Computed values

Crystal, Symmetry, Method, Work of adhesion W_ad on Pt(111) (r2SCAN) [J/m2], Interface energy γ_int with the (111) face of platinum from r²SCAN [J/m2], r2SCAN wetting ratio with Pt(111)
Ca2Hf3O8, C2/m, r²SCAN, 0.29, 2.24, 0.09